| Crystal | Symmetry | Method | Lattice constant a [Å] | Lattice constant c [Å] | Density [g/cm³] | Mean distance to the nearest neighbour [Å] | Shortest distance from Si to another atom [Å] |
|---|---|---|---|---|---|---|---|
| SiGe | R-3m | PBE | 3.962 | 19.39 | 3.806 | 2.393 | 2.361 |